Calculated properties

According to r²SCAN, tetragonal BaPt$_{3}$Si (space group P4mm, #99) has a resistivity times mean free path along worst axis of 36.0 ×10⁻¹⁶ Ω m².